Simulation summary

Compound; Symmetry; Case; Functional; Result
Rh2AgSn; Fm-3m; -; r2SCAN-L; formation energy per atom -0.22 eV/atom
MgZr2O5; Cmcm; -; LDA; formation energy per atom -3.51 eV/atom
HfScB4; P6/mmm; 1 + 1 superlattice; r²SCAN; "ρ_calc 7.407 g/cm³; mean nearest-neighbour distance 2.048 Å; cell length a 3.137 Å; cell parameter along the c axis 7.016 Å; mean separation ⟨d⟩ between scandium and its 12 closest neighbors 2.531 Å; mean separation ⟨d⟩ between hafnium and its 12 closest neighbors 2.512 Å"
CuZn2GaTe4; I-42m; -; r2SCAN0; calculated VBM–CBM gap 2.55 eV